DFT results

HSE06 on r²SCAN geometries predicts that an In atom (bonded to 5 O; to 6 O without the defect; 2.43 Å from the defect) at an O vacancy holding one H (charge +1; as H on metal; the missing O was bonded to 3 In and 1 Zn; nearest metals In at 2.0 Å, In at 2.2 Å, Zn at 2.3 Å, In at 2.4 Å and Zn at 3.2 Å) in amorphous In-Ga-Zn oxide (In:Ga:Zn = 4:1:1) (remark: such values missed their lab check, which had only other elements; a learned potential made the glass; the sign means little, as η is near 1) has a C_Q(¹¹⁵In) of -92 MHz.
rev-vdW-DF2 predicts that the dissociation of adsorbed CH2CHCHC into adsorbed CHCHCHC and H on Ru(10-11) (remark: not checked against measurements) has an energy change of the surface reaction, each species adsorbed on its own of -0.44 eV.
optB88-vdW//rev-vdW-DF2 gives SiN(CH3)2_ads + H_ads -> HN(CH3)2_ads + Si_ads on t-MoSi2(112) (Si-terminated) (remark: the same calculation in rev-vdW-DF2 missed its lab check; the saddle is only one stage's, and another may be higher; DFT didn't follow the whole path) an activation barrier with respect to the separately adsorbed reactants of 1.20 eV.
rev-vdW-DF2//r²SCAN+rVV10 predicts that the etch step (*Si)3SiCl + Cl(g) → (*Si)2SiCl2 + *Si• (Cl• breaking the Si-Si back bond) on Si(111) with one Cl on each top Si atom (1.15 nm² supercell) (remark: r2SCAN+rVV10 missed its lab check on barriers; its electronic state is in doubt; semilocal DFT tends to lower or remove radicals' barriers; the etchant has already bound at the start; the saddle may be that of another motion) has a transition-state energy relative to the initial state of the path of 0.13 eV and an overall energy barrier (largest energy rise from any state to any later state) of 0.18 eV.
HSE06 ΔSCF on r²SCAN+rVV10 geometries predicts that a surface Ga atom (bonded to 4 O, and to O of the adsorbate; 2.3 Å below the adsorbate-free surface's top heavy atom) beside intact adsorbed MeOH on amorphous InGaZnO4 with 6.9 OH groups/nm² (θ = 0.86 nm⁻²) (remark: its lab check passed, but had no case like this; one small patch, and a learned potential made the glass; the surface is metastable, as it has a lower form; its calibration, in a metal, may not carry over; at best metastable, as a reacted form is lower) has a binding energy Eb of the gallium 2p3/2 level with respect to the vacuum level of the surface without adsorbates (calibrated to one measured line) of 1122.43 eV.
LC-ωPBE-D3(BJ)/SMD//B3LYP-D4 gives the aqueous oxidation of the Ge-Si bond of GeHF2-SiH3 (a cluster model of SiGe) by HO2⁻ (3 further explicit waters, etchant at 1 mol/L, multistep oxidation) (remark: this method missed its lab check; no saddle was found, so a constrained structure stands in for it) a free energy of the Ge–O bond-forming transition state TS1 relative to the isolated reactants at 25 °C of 21.6 kJ mol⁻¹.
PBEsol ΔSCF on r²SCAN+rVV10 geometries predicts that a surface Si atom (bonded to 5 N; 3.0 Å below the adsorbate-free surface's top heavy atom) beside reacted benzaldehyde (inserted into a surface Si-N bond) on amorphous Si3N4 slab terminated by NH2 (4.3 nm⁻²) and NH (4.3 nm⁻²) (θ = 0.86 nm⁻²) (remark: its lab check passed, but had no case like this; one small patch, and a learned potential made the glass; the surface is metastable, as it has a lower form; other products may be lower) has a binding energy Eb of the silicon 2p3/2 level with respect to the vacuum level of the surface without adsorbates (calibrated to one measured line) of 105.47 eV and a Si 2p3/2 relative binding energy (substrate line set to zero) of 0.36 eV.
a collision-limit estimate on r²SCAN-D4//PBE0-D3(BJ) gives the gas-phase reaction ScCl3(NH2Me) → ScCl3 + MeNH2 (remark: not checked against measurements) a maximum possible log10 k∞ at 200 °C, k∞ in s⁻¹ of -0.4, a maximum possible log10 k∞ at 300 °C, k∞ in s⁻¹ of 2.8 and a maximum possible log10 k∞ at 400 °C, k∞ in s⁻¹ of 5.0.
r²SCAN on PBEsol geometries gives Ag solute substituting for Mo at the screw dislocation with Burgers vector 1/2⟨111⟩ in Mo (Im-3m, cubic) (b = 1/2⟨111⟩, ξ ∥ ⟨111⟩, defect repeated periodically every 8.1 Å along the line) (remark: this method missed its lab check in other metals) a defect–dislocation binding energy, positive for attraction of 0.93 eV.
r²SCAN-D4/SMD//B3LYP-D4 gives Si–O bond scission by OH⁻(aq) in the As-doped oxide cluster model Si(OH)3-OAs(OH)2 (associative pathway, 3 additional explicit waters, etchant concentration 1 mol/L) (remark: this method missed its lab check) a ΔG(separated reactants → reactant complex) at 25 °C of -27.5 kJ mol⁻¹, a Gibbs free energy of the first transition state (Si-O bond formation and H transfer) relative to the separated reactants at 25 °C of 14.8 kJ mol⁻¹, a ΔG(separated reactants → intermediate adduct) at 25 °C of 5.2 kJ mol⁻¹, a Gibbs free energy of TS2 (Si–O bond cleavage) relative to the separated reactants at 25 °C of 14.1 kJ mol⁻¹ and a free energy of the product complex with respect to the isolated reactants at 25 °C of -25.2 kJ mol⁻¹.
transition-state theory on r²SCAN-D4//PBE0-D3(BJ) gives the gas-phase reaction Si(vinyl)(OMe)3 → SiH(OMe)3 + C2H2 (remark: not checked against measurements) a log10(k∞/s⁻¹) at 200 °C of -27.7, a log10(k∞/s⁻¹) at 300 °C of -20.5 and a log10(k∞/s⁻¹) at 400 °C of -15.4.
B2GP-PLYP-D3(BJ)//ωB97X-D3(BJ) gives the gas-phase dissociative ionization e⁻ + (CH2SiH3)2 → CH2SiH3⁺ (rearranged) + CH2SiH3 + 2 e⁻ (parent molecule: 1,4-disilabutane) (remark: not checked against measurements) a thermochemical onset at 0 K of 10.36 eV.
PBE0-D3(BJ)//ωB97X-D3(BJ) gives the gas-phase DEA reaction NiFCl + e⁻ → NiF + Cl⁻ (remark: not checked against measurements) a thermochemical onset at 0 K of 0.77 eV.
r²SCAN with HSE06 band edges gives the point defect Mn(i) in 2H-AlN (under the most favourable growth conditions for the dopant, Δμ_Mn = 0 eV relative to the elemental phase) (remark: a lower state may be missing; an unsure finite-size correction; not checked against measurements) a defect formation energy of the +4 charge state for EF at the valence band edge of -0.62 eV and a defect formation energy of the +3 charge state for EF at the valence band edge of -0.32 eV.
RPBE gives adsorbed C2H4 on bare Pt(111) (molecular adsorbate, areal density 0.94 nm⁻²) (remark: the same calculation in r2SCAN+rVV10 missed its lab check) an energy of adsorption, negative when adsorption is favorable of -0.74 eV.
ωB97M-V//r²SCAN+rVV10 gives the ligand transfer F* + Si(CH3)4 → CH3* + SiF(CH3)3, which hands CH3 to a top Al atom (originally bonded to 4 F and 2 O) on amorphous AlOF (1.39 nm² supercell) (remark: r2SCAN+rVV10 missed its lab check on barriers; one site of one small amorphous model; the starting site has a lower form) an activation energy from the adsorbed state of 1.98 eV, a relative energy of the transition state, with the separated reactants as zero of 1.36 eV, a reverse activation barrier relative to the adsorbed products of 1.05 eV and an overall activation barrier including product desorption (maximum energy increase from any state to a subsequent one) of 1.98 eV.